[DFT-PBEsol] NiBiSe, (001)-oriented film, thickness t ≈ 9 Å: electron work function = 4.28 eV
[DFT (LDA)] Mg6In2N(1 1 1) [Fm-3m, No. 225], 10.2-Å-thick slab: electron work function = 4.05 eV
[N12] Sc4IrCu2Zn(10-10) [R-3m, No. 166], 5.3-Å-thick slab: electron work function = 3.09 eV
[r²SCAN+SOC] ScTiIr(10-10) [P-62m, No. 189], 15.0-Å-thick slab: electron work function = 3.37 eV